{"formula": "rhombohedral TiVO₃", "sg": "R3̄", "case": "neutral missing oxygen atom, O-rich chemical potentials", "xc": "r2SCAN+U", "E_f [eV]": 6.35}
{"formula": "tetragonal ZrSiTe", "sg": "P4/nmm", "case": "neutral missing zirconium atom, Zr-rich chemical potentials", "xc": "r2SCAN+rVV10", "E_f [eV]": 4.99}
{"formula": "monoclinic BiTeO₄", "sg": "C2", "case": "neutral missing bismuth atom, Wyckoff 4c, x = 0.23, y = 0.51, z = 0.1, bismuth-rich", "xc": "r2SCAN", "E_f [eV]": 6.41}
{"formula": "V2B3", "sg": "Cmcm", "case": "neutral V vacancy, site 4c at 0 0.07 0.25, V-rich", "xc": "r2SCAN", "E_f [eV]": 2.96}
{"formula": "hexagonal Sr₃(BO₃)P", "sg": "P6₃/mmc", "case": "neutral missing boron atom, B-rich chemical potentials", "xc": "r2SCAN", "E_f [eV]": 9.83}
{"formula": "MgSO4", "sg": "Cmcm", "case": "neutral O vacancy, site 8f at 0 0.25 0.06, O-rich", "xc": "r2SCAN", "E_f [eV]": 2.96}
{"formula": "monoclinic ZnTa₂(P₂O₇)₃", "sg": "P2₁/c", "case": "neutral missing oxygen atom, 4e site (0.14, 0.5, 0.4), under O-rich conditions", "xc": "r2SCAN", "E_f [eV]": 3.78}
{"formula": "ψ-Au₃In₂", "case": "neutral missing gold atom, Wyckoff position 2d (1/3, 2/3, 0.19), Au-rich conditions", "xc": "r2SCAN", "E_f [eV]": 0.44}
{"formula": "Hg3(BO3)2", "sg": "R-3c", "case": "neutral O vacancy, O-rich", "xc": "r2SCAN+rVV10", "E_f [eV]": 3.64}
{"formula": "monoclinic In(TeO₃)F", "sg": "P2₁/c", "case": "neutral missing oxygen atom, 4e site (0.27, 0.57, 0.36), under O-rich conditions", "xc": "r2SCAN+rVV10", "E_f [eV]": 3.63}
{"formula": "monoclinic Ba₃Ca₂Si₂N₆", "sg": "C2/c", "case": "neutral missing nitrogen atom, 8f position, fractional coordinates 0.17, 0.1, 0.66, nitrogen-rich environment", "xc": "r2SCAN", "E_f [eV]": 3.44}
{"formula": "In4As3P", "sg": "P-43m", "case": "neutral P vacancy, P-rich", "xc": "r2SCAN+rVV10", "E_f [eV]": 2.78}
{"formula": "hawleyite (CdS)", "case": "neutral missing cadmium atom, Cd-rich chemical potentials", "xc": "r2SCAN", "E_f [eV]": 4.35}
{"formula": "tetragonal Ba₃Sc₂O₆", "sg": "I4/mmm", "case": "neutral missing barium atom, 4e site (0, 0, 0.18), under Ba-rich conditions", "xc": "r2SCAN", "E_f [eV]": 7.70}
{"formula": "orthorhombic Sr₂Pd", "sg": "Pnma", "case": "neutral missing strontium atom, Wyckoff 4c, x = 0.02, y = 0.25, z = 0.17, strontium-rich", "xc": "r2SCAN", "E_f [eV]": 0.53}
{"formula": "PrCuSi", "sg": "P63/mmc", "case": "neutral Pr vacancy, Pr-rich", "xc": "r2SCAN", "E_f [eV]": 4.34}